Simulation summary

| crystal | system | method | remark | result |
|---|---|---|---|---|
| amorphous In-Ga oxide (In:Ga = 1:1) | O atom (bonded to 3 In; 3.24 Å from the defect) at an O vacancy (charge 0; the missing O was bonded to 3 In and 1 Ga; nearest metals In at 1.6 Å, In at 2.0 Å, Ga at 2.4 Å, In at 2.4 Å and In at 3.7 Å) | r2SCAN | such values missed their lab check; a learned potential made the glass | ¹⁷O quadrupole coupling C_Q (eQV_zz/h) 5.21 MHz; asymmetry parameter η of the electric field gradient tensor 0.40 |
| amorphous phase of In-Ga-Zn-O with 2:1:1 cation stoichiometry | O atom (bonded to 2 In and 2 Ga; 3.99 Å from the defect) at an O vacancy with one H 2.9 Å away (charge -1; as H on metal; the missing O was bonded to 2 In, 1 Ga and 1 Zn; the metals nearest to the vacant site are Ga at 1.6 Å, In at 1.9 Å, Zn at 2.3 Å, In at 2.3 Å and Zn at 3.0 Å) | HSE06 on r²SCAN geometries | such values missed their lab check; a learned potential made the glass; it may ionize in a larger cell; metals trap two of the electrons, and in HSE06 such forms are almost never as stable as charge +1 | ¹⁷O quadrupole coupling C_Q (eQV_zz/h) -3.01 MHz |
| amorphous In-Zn-O with In:Zn = 2:1 | O atom (bonded to 4 Zn; 3.08 Å from the defect) at interstitial H (charge -1; as a hydroxyl; nearest metals Zn at 2.4 Å, Zn at 2.7 Å, Zn at 2.7 Å, In at 2.8 Å and In at 2.9 Å) | r2SCAN | such values missed their lab check; a learned potential made the glass; it may ionize in a larger cell; metals trap two of the electrons, and in HSE06 such forms are almost never as stable as charge +1; includes a lasting rearrangement of the glass | ¹⁷O quadrupole coupling C_Q (eQV_zz/h) -2.49 MHz; asymmetry parameter η of the electric field gradient tensor 0.86 |
| In2O3 (amorphous) | O atom (bonded to 4 In; 3.10 Å from the defect) at an O vacancy holding one H (charge +1; as H on metal; the missing O was bonded to 4 In; nearest metals In at 2.0 Å, In at 2.4 Å, In at 2.5 Å, In at 2.6 Å and In at 3.4 Å) | LAK on r²SCAN geometries | such values missed their lab check; a learned potential made the glass | ¹⁷O quadrupole coupling C_Q (eQV_zz/h) -1.61 MHz |
| amorphous Ga-Zn oxide (Ga:Zn = 2:1) | O atom (neighbours Ga at 1.91 Å (which has 3 O), Zn at 1.94 Å (4 O), Zn at 2.11 Å (4 O), Zn at 2.13 Å (4 O); 2.37 Å from the defect) at an O vacancy (charge 0; the missing O was bonded to 2 Ga and 1 Zn; nearest metals Ga at 1.4 Å, Ga at 1.5 Å, Zn at 2.1 Å, Zn at 3.1 Å and Ga at 3.1 Å) | HSE06 on r²SCAN geometries | such values missed their lab check; a learned potential made the glass | ¹⁷O quadrupole coupling C_Q (eQV_zz/h) 2.17 MHz; asymmetry parameter η of the electric field gradient tensor 0.78 |
| amorphous phase of In-Ga-Zn-O with 1:2:1 cation stoichiometry | O atom (bonded to 2 Ga and 2 Zn; 2.81 Å from the defect) at interstitial H (charge +1; as a hydroxyl; nearest metals Zn at 2.2 Å, Zn at 2.6 Å, Ga at 2.7 Å, Ga at 2.8 Å and In at 2.9 Å) | LAK on r²SCAN geometries | such values missed their lab check; a learned potential made the glass | ¹⁷O quadrupole coupling C_Q (eQV_zz/h) -2.47 MHz |
| amorphous Ga-Zn oxide (Ga:Zn = 1:1) | O atom (bonded to 2 Ga and 1 Zn; 2.49 Å from the defect) at interstitial H (charge -1; as H on metal; nearest metals Ga at 1.5 Å, Zn at 2.1 Å, Ga at 2.7 Å, Zn at 2.9 Å and Ga at 3.1 Å) | r2SCAN | such values missed their lab check; a learned potential made the glass; usually not the lowest form at this charge | ¹⁷O quadrupole coupling C_Q (eQV_zz/h) 5.19 MHz; asymmetry parameter η of the electric field gradient tensor 0.66 |
| amorphous phase of In-Ga-Zn-O with 1:3:6 cation stoichiometry | O atom (bonded to 1 In, 1 Ga and 1 Zn; to 1 In, 1 Ga and 2 Zn without the defect; 1.75 Å from the defect) at interstitial H (charge -1; as a hydroxyl; nearest metals Zn at 2.6 Å, Zn at 2.6 Å, Zn at 2.6 Å, Ga at 2.6 Å and Zn at 2.8 Å) | r2SCAN | such values missed their lab check; a learned potential made the glass; it may ionize in a larger cell; metals trap two of the electrons, and in HSE06 such forms are almost never as stable as charge +1; includes a lasting rearrangement of the glass; the sign means little, as η is near 1 | ¹⁷O quadrupole coupling C_Q (eQV_zz/h) -1.76 MHz; asymmetry parameter η of the electric field gradient tensor 0.91 |
| amorphous In-Ga-Zn oxide (In:Ga:Zn = 3:2:1) | O atom (bonded to 3 In and 1 Ga; to 2 In and 1 Ga without the defect; 3.45 Å from the defect) at interstitial H (charge -1; as a hydroxyl; nearest metals Zn at 2.2 Å, Zn at 2.4 Å, Zn at 2.5 Å, In at 3.0 Å and In at 3.1 Å) | HSE06 on r²SCAN geometries | such values missed their lab check; a learned potential made the glass; the structure isn't a minimum in HSE06; it may ionize in a larger cell; metals trap two of the electrons, and in HSE06 such forms are almost never as stable as charge +1 | ¹⁷O quadrupole coupling C_Q (eQV_zz/h) -2.56 MHz |
| amorphous phase of In-Ga-Zn-O with 1:4:1 cation stoichiometry | O atom (bonded to 3 Ga; to 4 Ga without the defect; 3.81 Å from the defect) at an O vacancy holding two H (charge 0; as two H on metals; the missing O was bonded to 2 Ga and 1 Zn; nearest metals Ga at 1.8 Å, Ga at 2.4 Å, Zn at 2.6 Å, Ga at 3.0 Å and Ga at 3.6 Å) | LAK on r²SCAN geometries | such values missed their lab check; a learned potential made the glass; includes a lasting rearrangement of the glass | ¹⁷O quadrupole coupling C_Q (eQV_zz/h) 4.93 MHz |
| amorphous In-Ga oxide (In:Ga = 1:2) | O atom (bonded to 4 Ga; to 3 Ga without the defect; 3.19 Å from the defect) at an O vacancy holding one H (charge -1; as H on metal; the missing O was bonded to 2 Ga; nearest metals Ga at 1.4 Å, Ga at 1.7 Å, Ga at 2.6 Å, In at 2.9 Å and In at 3.5 Å) | r2SCAN | such values missed their lab check; a learned potential made the glass; metals trap two of the electrons, and in HSE06 such forms are almost never as stable as charge +1 | ¹⁷O quadrupole coupling C_Q (eQV_zz/h) -3.84 MHz; asymmetry parameter η of the electric field gradient tensor 0.28 |
| amorphous phase of In-Ga-Zn-O with 2:1:2 cation stoichiometry | O atom (bonded to 2 Ga and 2 Zn; 2.88 Å from the defect) at an O vacancy holding one H (charge +1; as H on metal; the missing O was bonded to 1 In, 1 Ga and 1 Zn; nearest metals Ga at 1.9 Å, Zn at 2.2 Å, Zn at 2.7 Å, In at 3.0 Å and Ga at 3.7 Å) | LAK on r²SCAN geometries | such values missed their lab check; a learned potential made the glass | ¹⁷O quadrupole coupling C_Q (eQV_zz/h) -3.32 MHz |
| Ga2O3 (amorphous) | O atom (bonded to 3 Ga at 1.86 to 1.89 Å), melt-quench model no. 7, without defects | LAK on r²SCAN geometries | such values missed their lab check; a learned potential made the glass | ¹⁷O quadrupole coupling C_Q (eQV_zz/h) 5.00 MHz |
| amorphous phase of In-Ga-Zn-O with 4:1:1 cation stoichiometry | O atom (bonded to 2 In and 1 Ga; 3.14 Å from the defect) at interstitial H (charge -1; as H on metal; nearest metals In at 1.8 Å, In at 2.1 Å, Zn at 3.0 Å, In at 3.1 Å and In at 3.4 Å) | LAK on r²SCAN geometries | such values missed their lab check; a learned potential made the glass; usually not the lowest form at this charge | ¹⁷O quadrupole coupling C_Q (eQV_zz/h) 3.22 MHz |
| amorphous In-Ga-Zn oxide (In:Ga:Zn = 2:3:1) | O atom (bonded to 1 In and 2 Ga at 1.82 to 2.22 Å), defect-free, quenched sample 3 | LAK on r²SCAN geometries | such values missed their lab check; a learned potential made the glass | ¹⁷O quadrupole coupling C_Q (eQV_zz/h) 4.70 MHz |
| amorphous Ga-Zn-O with Ga:Zn = 1:5 | O atom (bonded to 1 Ga and 2 Zn; 3.75 Å from the defect) at interstitial H (charge +1; as a hydroxyl; nearest metals Zn at 2.4 Å, Zn at 2.5 Å, Zn at 2.5 Å, Zn at 2.6 Å and Zn at 2.6 Å) | HSE06 on r²SCAN geometries | such values missed their lab check; a learned potential made the glass | ¹⁷O quadrupole coupling C_Q (eQV_zz/h) 4.55 MHz |
| a-InGaZnO4 (cooling rate 3 K/ps) | O atom (bonded to 2 In and 1 Zn; 3.56 Å from the defect) at an O vacancy with one H 3.7 Å away (charge -1; as H on metal; the missing O was bonded to 1 In, 1 Ga and 2 Zn; the metals nearest to the vacant site are Ga at 1.2 Å, Ga at 1.7 Å, Ga at 2.8 Å, Zn at 3.0 Å and In at 3.3 Å) | HSE06 on r²SCAN geometries | such values missed their lab check; a learned potential made the glass; it may ionize in a larger cell; metals trap two of the electrons, and in HSE06 such forms are almost never as stable as charge +1 | ¹⁷O quadrupole coupling C_Q (eQV_zz/h) 4.77 MHz |
| amorphous In-Zn-O with In:Zn = 1:2 | O atom (bonded to 2 In and 2 Zn; 3.50 Å from the defect) at an O vacancy holding two H (charge 0; as two H on metals; the missing O was bonded to 1 In and 3 Zn; nearest metals Zn at 1.8 Å, In at 1.8 Å, Zn at 2.2 Å, Zn at 2.7 Å and In at 3.2 Å) | HSE06 on r²SCAN geometries | such values missed their lab check; a learned potential made the glass | ¹⁷O quadrupole coupling C_Q (eQV_zz/h) -3.57 MHz |
| amorphous phase of In-Ga-Zn-O with 3:1:1 cation stoichiometry | O atom (bonded to 4 In; 3.20 Å from the defect) at an O vacancy holding one H (charge +1; as H on metal; the missing O was bonded to 2 In and 1 Ga; nearest metals Ga at 1.8 Å, In at 2.1 Å, In at 2.6 Å, In at 3.2 Å and In at 3.7 Å) | LAK on r²SCAN geometries | such values missed their lab check; a learned potential made the glass | ¹⁷O quadrupole coupling C_Q (eQV_zz/h) -1.65 MHz |
| amorphous phase of In-Ga-Zn-O with 10:1:1 cation stoichiometry | O atom (bonded to 4 In; 2.72 Å from the defect) at an O vacancy holding one H (charge -1; as H on metal; the missing O was bonded to 4 In; nearest metals In at 2.0 Å, In at 2.5 Å, In at 2.5 Å, Ga at 2.7 Å and In at 3.2 Å) | r2SCAN | such values missed their lab check; a learned potential made the glass; it may ionize in a larger cell; metals trap two of the electrons, and in HSE06 such forms are almost never as stable as charge +1; includes a lasting rearrangement of the glass | ¹⁷O quadrupole coupling C_Q (eQV_zz/h) -3.60 MHz; asymmetry parameter η of the electric field gradient tensor 0.87 |
| amorphous In-Ga-O with In:Ga = 1:5 | O atom (bonded to 3 Ga; 2.81 Å from the defect) at an O vacancy holding two H (charge +2; as one H on metal and a hydroxyl; the missing O was bonded to 3 Ga; nearest metals Ga at 1.9 Å, Ga at 1.9 Å, Ga at 3.1 Å, Ga at 3.8 Å and Ga at 3.9 Å) | r2SCAN | such values missed their lab check; a learned potential made the glass | ¹⁷O quadrupole coupling C_Q (eQV_zz/h) 6.10 MHz; asymmetry parameter η of the electric field gradient tensor 0.32 |
| amorphous Ga-Zn-O with Ga:Zn = 5:1 | O atom (bonded to 3 Ga; to 2 Ga without the defect; 3.24 Å from the defect) at interstitial H (charge +1; as a hydroxyl; nearest metals Ga at 2.5 Å, Ga at 2.6 Å, Ga at 2.6 Å, Ga at 2.7 Å and Ga at 3.3 Å) | r2SCAN | such values missed their lab check; a learned potential made the glass; includes a lasting rearrangement of the glass | ¹⁷O quadrupole coupling C_Q (eQV_zz/h) 5.66 MHz; asymmetry parameter η of the electric field gradient tensor 0.30 |
| amorphous phase of In-Ga-Zn-O with 5:1:3 cation stoichiometry | O atom (bonded to 1 Ga and 2 Zn at 1.89 to 1.95 Å), melt-quench model no. 6, without defects | LAK on r²SCAN geometries | such values missed their lab check; a learned potential made the glass | ¹⁷O quadrupole coupling C_Q (eQV_zz/h) 3.87 MHz |
| amorphous phase of In-Ga-Zn-O with 2:1:3 cation stoichiometry | O atom (bonded to 2 In, 1 Ga and 1 Zn; 2.66 Å from the defect) at an O vacancy holding two H (charge 0; as two H on metals; the missing O was bonded to 2 In and 2 Zn; nearest metals In at 2.2 Å, In at 2.2 Å, Zn at 2.4 Å, Zn at 3.1 Å and Zn at 3.1 Å) | r2SCAN | such values missed their lab check; a learned potential made the glass | ¹⁷O quadrupole coupling C_Q (eQV_zz/h) -2.63 MHz; asymmetry parameter η of the electric field gradient tensor 0.29 |
| amorphous In-Zn-O with In:Zn = 1:1 | O atom (bonded to 4 In; 2.61 Å from the defect) at interstitial H (charge +1; as a hydroxyl; nearest metals Zn at 2.5 Å, Zn at 2.6 Å, Zn at 2.6 Å, In at 2.6 Å and In at 2.8 Å) | r2SCAN | such values missed their lab check; a learned potential made the glass | ¹⁷O quadrupole coupling C_Q (eQV_zz/h) 2.44 MHz; asymmetry parameter η of the electric field gradient tensor 0.08 |
| amorphous Ga-Zn oxide (Ga:Zn = 1:2) | O atom (bonded to 3 Ga; 2.95 Å from the defect) at interstitial H (charge -1; as H on metal; nearest metals Zn at 1.6 Å, Zn at 1.8 Å, Ga at 3.2 Å, Ga at 3.4 Å and Zn at 3.5 Å) | HSE06 on r²SCAN geometries | such values missed their lab check; a learned potential made the glass; usually not the lowest form at this charge; includes a lasting rearrangement of the glass | ¹⁷O quadrupole coupling C_Q (eQV_zz/h) 4.94 MHz |
| amorphous In-Zn-O with In:Zn = 1:3 | O atom (bonded to 1 In and 3 Zn; 3.43 Å from the defect) at an O vacancy holding one H (charge +1; as H on metal; the missing O was bonded to 1 In and 3 Zn; nearest metals Zn at 1.8 Å, Zn at 2.0 Å, In at 2.4 Å, Zn at 2.5 Å and Zn at 3.0 Å) | HSE06 on r²SCAN geometries | such values missed their lab check; a learned potential made the glass | ¹⁷O quadrupole coupling C_Q (eQV_zz/h) 3.49 MHz |
| amorphous In-Ga oxide (In:Ga = 3:1) | O atom (bonded to 4 In at 2.12 to 2.39 Å), defect-free, quenched sample 5 | r²SCAN with semicore states | such values missed their lab check; a learned potential made the glass | ¹⁷O quadrupole coupling C_Q (eQV_zz/h) 1.17 MHz |
| amorphous In-Ga-O with In:Ga = 2:1 | O atom (bonded to 4 In; 2.41 Å from the defect) at interstitial H (charge +1; as a hydroxyl; nearest metals In at 2.4 Å, In at 2.4 Å, In at 2.7 Å, Ga at 2.7 Å and Ga at 2.9 Å) | HSE06 on r²SCAN geometries | such values missed their lab check; a learned potential made the glass | ¹⁷O quadrupole coupling C_Q (eQV_zz/h) 2.19 MHz |
| amorphous In-Ga-Zn oxide (In:Ga:Zn = 1:1:4) | O atom (bonded to 1 In and 3 Zn; 3.09 Å from the defect) at an O vacancy (charge 0; the missing O was bonded to 1 In and 3 Zn; nearest metals Zn at 1.5 Å, Zn at 1.6 Å, Zn at 1.6 Å, In at 2.4 Å and Zn at 3.6 Å) | HSE06 on r²SCAN geometries | such values missed their lab check; a learned potential made the glass | ¹⁷O quadrupole coupling C_Q (eQV_zz/h) 1.16 MHz |
| amorphous In-Zn-O with In:Zn = 5:1 | O atom (bonded to 4 In at 2.10 to 2.17 Å), melt-quench model no. 3, without defects | LAK on r²SCAN geometries | such values missed their lab check; a learned potential made the glass | ¹⁷O quadrupole coupling C_Q (eQV_zz/h) 1.95 MHz |